First-principles data

N on O's site in amorphous InGaZnO4 of low density (4.75 g/cm³), at an O site originally bonded to In at 2.11 Å, In at 2.14 Å, In at 2.26 Å; r²SCAN (remark: a learned potential made the glass; not checked against measurements, and a related check on crystals missed; one site in one model); transition level (+/−) above Ev: 0.95 eV
amorphous SiO2 with 4.1 OH per nm², reaction O-[C4H12NSi]* + Hf(MeCp)2Me(OMe) → O-Hf(MeCp)2(OMe)* + [C4H12NSi]Me (Hf(MeCp)2Me(OMe) = methoxo(methyl)bis(methylcyclopentadienyl)hafnium) at a full inhibitor layer of bis(dimethylamino)dimethylsilane (bound by SiMe2(NMe2)2 + H* → SiC4H12N* + C2H7N; 2.1 per nm²), less one molecule per cell,, 1.45 nm² cell, gas at 10 Pa; transition-state theory on HSE06-D3(BJ)//r2SCAN+rVV10 (remark: not checked against measurements; a higher saddle may lie on the way; from a constrained structure, not a true saddle; one patch of a glass that a learned potential made; the reference layer relaxed to a lower form; the slab has a lower form; with estimated vibrations); lg(k/s⁻¹) for the reaction starting from the adsorbed state, 250 °C: -18.8
V_O defect in a stack of m-HfO2(010) sandwiched between TiN(001) electrodes, with added O at an areal density of 7.5 nm⁻², 1.6 Å from the electrode's outer plane at interface 1, at a site bonded to 1 Hf + 1 Ti, 9.4×10¹³ per cm²; LAK (remark: one site in one model; only metastable here; not checked against measurements); formation energy with EF at the electrode Fermi level, relative to O2 molecules: 3.95 eV; E(O in the electrode on an inner N site, that N displaced towards or into the interface) − E(O at this site): 3.37 eV; ΔE(O at this site + existing V_N in electrode → O on the N site), negative if downhill: -1.24 eV; reaction energy for moving this site's oxygen atom to the nearer interface (negative = exothermic): 1.69 eV
the gas-phase dissociative electron attachment e⁻ + Hf(CH2SiMe3)Cl3 → Hf(CH2SiMe3)Cl2 + Cl⁻; ωB97M-V//ωB97X-D3(BJ) (remark: not checked against measurements); Eth (thermochemical, 0 K): 1.82 eV
CH2CHCCH2* → CH2CCHCH* + H* on Ru(10-15); r2SCAN+rVV10//rev-vdW-DF2 (remark: the same calculation in rev-vdW-DF2 missed its lab check); Ea from the adsorbed reactant: 0.28 eV
beta-gallium oxide, Sb(Ga), octahedral Ga site, charge +2, no free-carrier scattering, 1e20 defects/cm³; HSE06 (partly with r2SCAN force constants) + T-matrix and Boltzmann transport (remark: the same calculation in r2SCAN missed its lab check on dopants that give free carriers); average phonon-defect scattering rate at 1.5 THz due to the mass difference only: 0.29 ns⁻¹; average phonon-defect scattering rate at 2 THz due to the mass difference only: 1.3 ns⁻¹; average phonon-defect scattering rate at 3 THz due to the mass difference only: 14 ns⁻¹; average phonon-defect scattering rate at 4 THz due to the mass difference only: 31 ns⁻¹; average phonon-defect scattering rate at 6 THz due to the mass difference only: 16 ns⁻¹
a 6-atom W cluster on β-Si3N4(10-10) with 4.5 NH2 and 4.5 NH per nm²; r2SCAN+rVV10 (remark: this method missed its lab check; reactions weren't searched for, so a lower one may exist); ΔE (surface-bond-breaking vs lowest-energy intact configuration): -0.25 eV
S substituting for Cu at the metastable form of the coincidence interface of Al-terminated θ-CuAl2(001) with Ta-terminated WC-type TaN(0001), substituting for Cu 2.2 Å from the interface plane, one solute atom per 1.08 nm², matched at 3:15 surface cells, rotated by 15°, TaN strained by 0.1% and -3.7%; r²SCAN (remark: not checked against measurements; an idealized interface, with no sites tried inside the TaN; the clean interface may be only metastable; the solute relaxes over 1 Å off that site); E_seg relative to a substitutional site in bulk CuAl2 (negative if bound): -1.26 eV
hydroxylated monoclinic-phase HfO2 (001), bridging OH site density 7.6 per nm², reaction O-H* + SiMe3(NMe2) → O-SiMe3* + HNMe2 (first ligand exchange), 1.06 nm² cell; r2SCAN+rVV10 (remark: not checked against measurements); reactant adsorption energy (negative if bound): -0.96 eV; overall reaction energy, from separated reactants to separated products: -1.07 eV; energy of the adsorbed products relative to the separated reactants, before desorption: -1.49 eV; desorption energy of the gaseous product: 0.42 eV
bond scission of adsorbed CH2CH that gives CH2* and CH* on the Si-terminated (10-12) surface of NbSi2; optB88-vdW//rev-vdW-DF2 (remark: the same calculation in rev-vdW-DF2 missed its lab check; the barrier may be far too high, as the path may not begin at the reactant's lowest pose); Ea from the adsorbed reactant: 0.77 eV
gas-phase dissociative ionization e⁻ + ZnEt2(py) → ZnEt(py) + C2H5⁺ + 2 e⁻, py: pyridine; ωB97M-V//ωB97X-D3(BJ) (remark: not checked against measurements); Eth (thermochemical, 0 K): 10.75 eV
gas-phase reaction RuI3 → RuI2 + I; PBE0-D3(BJ) (remark: not checked against measurements; spin-orbit coupling is treated only roughly); BDE_298: 164.8 kJ mol⁻¹; ΔrS(298 K, 1 bar): 106 J/(mol K)
baddeleyite (zirconia), V(O)–N(O), in its lowest form at each charge; DD-r2SCAN (remark: not checked against measurements); defect relaxation volume in charge state -1 at EF = E_VBM: 2.2 Å³; relaxation volume at charge -1, Fermi level at the bottom of the conduction band: 1.9 Å³; change in formation energy per unit tensile biaxial strain in the (001) plane for charge state -1 with the Fermi level at the valence band maximum: -61 meV/%; formation energy strain slope, uniaxial tension ∥ [100], q = -1, EF − E_VBM = 0: -62 meV/%
gas-phase dissociative electron attachment e⁻ + WF5(OiPr) → WF5 + OiPr⁻; B2GP-PLYP-D3(BJ)//ωB97X-D3(BJ) (remark: not checked against measurements); Eth (thermochemical, 0 K): 2.48 eV
clean Mo(110), 2,2,6,6-tetramethyl-3,5-heptanedione (enol) adsorbed, 1.54 nm² cell; r2SCAN+rVV10; change in the cell's dipole moment on adsorption (positive if its positive end points outward): 0.97 e Å; work function change upon adsorption: -1.17 eV; ΔE_ZPE of adsorption: -0.11 eV; harmonic-limit adsorption entropy at 250 °C, 1 bar: -226 J/(mol K)
AlMeCl2 adsorbed on bare anatase TiO2(101), coverage 0.86 per nm², intact; r2SCAN+rVV10; Q_Bader(adsorbate), net: 0.14 e; vacuum-level change caused by the adsorbate: 0.31 eV
CH adsorbed on Si-terminated PtSi(011) (axes b < a < c); RPBE//rev-vdW-DF2 (remark: the same calculation in rev-vdW-DF2 missed its lab check; the surface itself rearranges); formation energy relative to CH4(g) and H2(g): 2.36 eV
an adatom of Mg on free-standing monolayer 2H-WSe2; r2SCAN+rVV10; favoured charge state q for EF in the middle of the gap: 0.00 e
a-Al2O3 slab with 7.2 surface OH per nm², reaction [C4H11O3Si]* + Mo(CO)6 → [C4H11O3Si]Mo(CO)5* + CO at a full inhibitor layer of butyltrihydroxysilane (bound by Si(nBu)(OH)3 + OH* → SiC4H11O3* + H2O; 3.6 per nm²), 1.11 nm² cell, gas at 10 Pa; transition-state theory on r2SCAN+rVV10 (remark: not checked against measurements; one patch of a glass that a learned potential made; the reference layer relaxed to a lower form; the slab has a lower form; with estimated vibrations); lg(k/s⁻¹) for the reaction starting from the adsorbed state, 250 °C: -10.6
bare Al(111), N atom (bonded to 2 H and C, and to Al of the surface) of intact adsorbed aniline, coverage 0.91 per nm²; RPBE ΔSCF on r2SCAN+rVV10 geometries (remark: its lab check passed, but had no case like this); EB(N 1s) (EF = 0, calibrated to one experimental line): 400.77 eV
(31-40)-plane 180° domain wall of wz-GaN, an IDB* with a kink every 3½ cells, whose step moves those kinks, at +1% biaxial strain across the polar axis; HSE06 on r2SCAN+rVV10 geometries (remark: not checked against measurements; small changes of the gap are unreliable); computed E_gap (of a single domain, on the supercell's k-mesh): 3.10 eV; computed E_gap (with the walls, on the supercell's k-mesh): 3.08 eV; VBM shift relative to a single domain: 0.05 eV; conduction-band edge shift relative to a single domain: 0.02 eV
cubic platinum dibismuthide, r2SCAN structure; r2SCAN + Boltzmann transport with a constant mean free path (remark: not checked against measurements; without dispersion, so weakly bound layers or chains may lie too far apart); transverse orbital magnetoresistance Δρ/ρ at Bλ = 100 T nm (averaged over three axes): 4.4 %; transverse orbital magnetoresistance Δρ/ρ at Bλ = 1000 T nm (averaged over three axes): 140 %; orbital contribution to the longitudinal magnetoresistance at Bλ = 100 T nm, averaged over x, y and z: 1.8 %; orbital contribution to the longitudinal magnetoresistance at Bλ = 1000 T nm, averaged over x, y and z: 28 %
clean (110) surface of InP following HF adsorption to a coverage of 8.2 molecules/nm², removal of one surface atom as In(g), 1.47 nm² cell; HSE06//r2SCAN+rVV10 (remark: not checked against measurements; a rebuilt layer, which a real surface needn't reach; an upper bound); energy of removal at the most favourable site found, using surface ligands where any are needed: 4.80 eV
formation of [Hg(CH3N5)(OH)(H2O)2]⁺ from [Hg(H2O)6]²⁺ and CH2N5⁻ with release of 3 H2O in aqueous solution, ligand, in any protonation state: 5-aminotetrazolate; PBE0-D3(BJ)/SMD//B3LYP-D4 with 12 explicit outer waters (remark: the same calculation in ωB97M-V/SMD missed its lab check; the method's mean absolute error on like measurements is 2.2 log units); decadic logarithm of the complexation constant at 25 °C: 8.7
B2 ruthenium aluminide in Pm-3m, Li(Al); PBEsol (remark: not checked against measurements); ΔEf at a hydrostatic volume change ΔV/V0 = -1.5%: -37 meV; ΔEf at a hydrostatic volume change ΔV/V0 = +1.5%: 30 meV; formation energy relative to the unstrained crystal at -2% biaxial strain in the (001) plane: -81 meV; formation energy relative to the unstrained crystal at +2% biaxial strain in the (001) plane: 10 meV; change in defect formation energy at -1% strain under uniaxial stress along [100]: -11 meV; change in defect formation energy at +1% strain under uniaxial stress along [100]: 5 meV
cubic indium oxide, N(i), charge +1, spin 1, about C1 symmetry, nucleus: In with 5 O at 2.07 to 2.22 Å and 1 N at 2.42 Å, 2.42 Å from the atom with the most spin; DD-PBE0 on HSE06 geometries (remark: the isotropic part lacks core polarization); indium-115 isotropic HFC constant: 19.0 MHz; axial component of the ¹¹⁵In hyperfine tensor, (A∥ − a_iso)/2: 7.93 MHz
the gas-phase dissociation BCl(PH3) → B(PH3) + Cl; r2SCAN-D4//ωB97X-D3(BJ) (remark: not checked against measurements; a ground state's spin is unsure; the neutral has a lower form); bond cleavage energy at 0 K: 4.60 eV
orthorhombic Hf0.5Zr0.5O2 slab between the (111) surfaces of two TiN electrodes, with a further 5.6 O atoms per square nanometre, added C atom (bonded to 3 Ti at 2.08 to 2.21 Å and 2 Hf at 2.12 to 2.24 Å; 1.4 Å outside the electrode's outer plane that the polarization points towards) at interstitial C (1.4 Å outside the electrode's outer plane that the polarization points towards) in a stack; r²SCAN (remark: one small model of the interface; the oxide has a head-to-head domain wall; includes a wider rearrangement of the stack); q_Bader(C) in the ground state: -2.01 e
clean TiN(100) surface, MoCl5 adsorbed on a full inhibitor layer of hexafluoroacetylacetone (enol) (bound by Hhfac → C5HO2F6* + ½ H2; 2.8 per nm²), 1.78 nm² cell; r2SCAN+rVV10 (remark: the adsorbed precursor is ionized, so this holds only at about one per cell); shortest distance from the molecule's Cl to an inhibitor's H: 2.61 Å; z(Mo, precursor) − z(top heavy atom, undisturbed layer): 2.2 Å; total Bader charge of the adsorbed molecule: -0.44 e
FSG (SiOF) with 7 at.% F (modeled as Si36F8O68), reaction Si-O + HCl → Si-Cl + H-O of one molecule with one Si-O bond, at one 1.62 Å bond picked for a low product, with the attacked Si bonded to 1 F and 3 O, and the leaving O to 2 Si at an angle of 135° to the bond; r2SCAN+rVV10 (remark: this method missed its lab check on reaction energies; the glass is a bond-switching model); Gibbs energy of reaction ΔrG (25 °C, all partial pressures 1 bar): 0.32 eV; Gibbs energy of reaction ΔrG (400 °C, all partial pressures 1 bar): 0.86 eV; Gibbs energy of reaction ΔrG (900 °C, all partial pressures 1 bar): 1.56 eV
bare Cu(111), ordered monolayer of the phosphonic acid C6H7O3P (R-PO(OH)2 → RPO3H* + ½ H2, R = phenyl), 4.55 molecules per nm², 2 per cell; optB88-vdW on rev-vdW-DF2 geometries (remark: not checked against measurements); reaction energy per molecule relative to the uncoated surface and gas-phase molecules (negative = favorable): -1.92 eV
interstitial Ga in a-SiCN:H with 39 at.% H, charge +2, Fermi level at mid-gap, mean over cells' lowest sites; PBEsol on r2SCAN geometries (remark: not checked against measurements; the glass is a bond-switching model; charge or spin leaves the guest in some cells); incorporation energy with respect to bulk Ga: 3.73 eV; solution energy relative to an isolated Ga atom: 0.66 eV